DFT results

Within rev-vdW-DF2, AlHMe2 adsorbed on bare Ru(0001) (coverage 0.99 per nm², intact) (remark: at best metastable, as a reacted form is lower in r2SCAN+rVV10) is found to have a shortest Al(adsorbate)-Ru(surface) bond length of 2.49 Å.